Simulation summary

Q: What does LAK give for the (0001) surface of alpha-quartz SiO2 (P3121) (12.7 Å film) (remark: doubtful: it includes the strain energy of another functional's geometry)?
A: The surface energy is 2.60 J m-2.
In the lab, SiO2 (quartz, P3121) shows a mean surface energy of 0.78 J/m² (powder).

Q: What does AM05 give for YHfTi₂ (Pmm2)?
A: The average volume per atom is 21.3 Å^3/atom.

Q: What does PET-OMat-S (machine-learned potential) give for Si3Ge2Sn (P3m1)?
A: The average volume per atom is 23.9 Å^3/atom.

Task: estimate the PBEsol result for titanium monosulfide (P6₃/mmc).
Answer: cell length a 3.207 Å and cell length c 6.412 Å
Measurements on it find a = 3.299, c = 6.38 Å (NiAs type).